Computed values

CrMnSb2 in Pnnm, No. 58, substitutional vanadium impurity at the chromium site, 25% V / LDA (VWN) / density of states within about 0.4 eV of the Fermi level: 0.758 states/eV per atom / net spin moment of the cell: 20.04 μB / largest spin moment on one atom: 2.849 μB
Ti2HfCN2 in P-3m1, No. 164 / LAK / density of states within about 0.4 eV of the Fermi level: 0.300 states/eV per atom
Mo3Si5C8 in P3m1 / DFT-r2SCAN / density of states within about 0.4 eV of the Fermi level: 0.378 states/eV per atom
W5Au3 in Im-3m, No. 229 / DFT-PBE / density of states within about 0.4 eV of the Fermi level: 1.024 states/eV per atom / highest zone-centre vibration of the computed cell: 186.0 cm⁻¹
rock-salt HfN in Fm-3m, No. 225, point defect S_N, 1 in 27 / DFT (LDA) / density of states within about 0.4 eV of the Fermi level: 0.288 states/eV per atom
Ta3NbC3Si in Immm, neutral Ta vacancy (next to 5 C and 1 Si), 32-atom cell / DFT-PBE / density of states within about 0.4 eV of the Fermi level: 0.384 states/eV per atom
HfTiV2Zn12 in I4/mmm, No. 139 / DFT-PBE / density of states within about 0.4 eV of the Fermi level: 0.592 states/eV per atom / energy of mixing from TiVZn6 and HfVZn6 in the P4/mmm structure: 3.437 meV/atom / shear modulus (Hill average): 50.29 GPa / Young's modulus (Hill average): 130.5 GPa / highest zone-centre vibration of the computed cell: 252.5 cm⁻¹
TiMo3C2N2 in P-3m1, No. 164, point defect P_C, 25% P / DFT (LDA) / density of states within about 0.4 eV of the Fermi level: 0.374 states/eV per atom
TaSi3C4 in P-43m, No. 215 / DFT-PBE (remark: doubtful) / density of states within about 0.4 eV of the Fermi level: 0.386 states/eV per atom
NbSnS4, Al substituting for Sn in a sheet, 25% Al / DFT-PBE (remark: doubtful) / density of states within about 0.4 eV of the Fermi level: 0.290 states/eV per atom
Fe5Co2 in Fmmm, No. 69, point defect Zn_Co, 25% Zn / DFT-PBEsol / density of states within about 0.4 eV of the Fermi level: 0.933 states/eV per atom / spin polarisation near the Fermi level: -21.62 % / net spin moment of the cell: 29.08 μB / largest spin moment on one atom: 2.579 μB
TaNbCN in Pmm2, No. 25 / rev-vdW-DF2 / density of states within about 0.4 eV of the Fermi level: 0.507 states/eV per atom